{"compound": "monoclinic HfO2", "space_group": "P21/c", "system": "La on Hf's site next to Ta on Hf's site, charge -1, spin 1/2, about C1 symmetry, nucleus: O with 1 Ta at 2.04 Å and 2 Hf at 2.08 to 2.13 Å, 2.04 Å from the atom with the most spin", "method": "DD-PBE0 on HSE06 geometries", "¹⁷O Fermi contact term [MHz]": 3.63, "¹⁷O anisotropic HFCC A_aniso (A∥ = A_iso + 2A_aniso) [MHz]": -3.41, "Voronoi spin population of the atom [electrons]": 0.036}